First-principles data

RuScGe (space group P-62m, hexagonal) by r2SCAN+rVV10 → compression modulus 164 GPa